[HSE06] La4Pt2SiGe5 [Fmm2]: density of states within about 0.4 eV of the Fermi level = 0.354 states/eV per atom, energy of mixing from La2PtGe3 and La2PtSi3 in the Pmm2 structure = 0.790 meV/atom
[r2SCAN] Pd3PtGe4 [Pm]: density of states within about 0.4 eV of the Fermi level = 0.266 states/eV per atom, highest zone-centre vibration of the computed cell = 240.0 cm⁻¹, energy of mixing from PtGe and PdGe in the Pnma structure = -9.281 meV/atom
[r2SCAN] V4Ir6AlIn [I4/mmm]: density of states within about 0.4 eV of the Fermi level = 0.800 states/eV per atom, highest zone-centre vibration of the computed cell = 319.0 cm⁻¹
[r2SCAN] FeNi3 [P4/mmm, #123] (remark: not the ground state): density of states within about 0.4 eV of the Fermi level = 0.835 states/eV per atom, spin polarisation near the Fermi level = -31.07 %, largest spin moment on one atom = 3.373 μB [lab value: Fe0.25Ni0.75 (Pm-3m): ordered moment 3.1 μB (single crystal, for Fe, 300 K, atomically ordered, neutron scattering)]